monoclinic Sn<sub>2</sub>GeC (C2/m); SG4 (remark: doubtful: it includes the strain energy of another functional's geometry); energy of mixing from SnGe and SnC in the C2/m structure 155.5 meV/atom
Sn4GeC3 (Cm); PET-OMAD-S (machine-learned potential) (remark: doubtful: the cell and its end members may not have kept one structure); energy of mixing from SnGe and SnC in the C2/m structure 166.3 meV/atom